Simulation summary

Compound	Space group	Case	Functional	Remark	Surface energy σ [J/m²]
Pd3Pt4Ru(100) slab	I4/mmm	5.8 Å thin film	DFT-PBEsol	-	2.31
Y3Rh	Pnma	(100) surface, 10.6 Å film	PET-OMAD-S (machine-learned potential)	-	1.17
Al4GaFe7(10-10) slab	P-3m1	7.0 Å thin film	PET-OMat-S (machine-learned potential)	doubtful: the cells may differ in a second way, such as a distortion that only some of them made, so their differences needn't come from the stated change	1.96
CuNi2(001) slab	I4_1/amd	20.9 Å thin film	DFT (r2SCAN)	-	2.12
PdHfSi(010) slab	P2_1/m	7.8 Å thin film	DFT (r2SCAN)	-	2.34
BiCuCa(100) slab	P4/nmm	11.3 Å thin film	DFT (LDA)	-	0.93
AlZn(100) slab	P4/nmm	7.0 Å thin film	optB88-vdW	doubtful: it includes the strain energy of another functional's geometry	0.87
AgPt2B(11-20) slab	R3m	6.0 Å thin film	PET-MAD-S 1.6 (machine-learned potential)	-	1.34
Sn2Zn2GeO8(100) slab	C2/m	10.4 Å thin film	AM05	doubtful: it includes the strain energy of another functional's geometry	0.34
TiPtPdAu	I-4m2	(100) surface, 5.9 Å film	DFT (r2SCAN)	-	2.08
Pt5Ru(101) slab	P4/mmm	8.0 Å thin film	DFT (r2SCAN)	-	2.14
pyroxene ZnCaGe2O6(001) slab	-	7.9 Å thin film	rigid-ion Morse (force field)	-	1.25